Calculated properties

We ran HISS on an N DB with two Si back bonds near the Si3N4/GaN interfaces on the polar faces (2.7 Å into the amorphous Si3N4 from interface 1, the Ga face, (0001), of GaN against Si3N4, total charge 0, reaction: N-H + H′2 → N-H′ + HH′) (remark: one path at one site in one model; the bonds that change differ from those named; an end point may not be fully relaxed; more than one step, with one saddle converged; not checked against measurements) and found that its energy of the transition state relative to the neutral passivated site alone and H2 in the gas is 2.33 eV.

We ran r²SCAN+rVV10 on an N3≡Al• dangling bond near the Si3N4/polar Al0.25Ga0.75N interfaces (0.7 Å into the Al0.25Ga0.75N from interface 1, the metal face, (0001), of Al0.25Ga0.75N against Si3N4, total charge 0, reaction: Al-H + H′2 → Al-H′ + HH′) (remark: one path at one site in one model; more than one step, with one saddle converged; not checked against measurements) and found that its energy of the transition state relative to the neutral passivated site alone and H2 in the gas is 1.63 eV.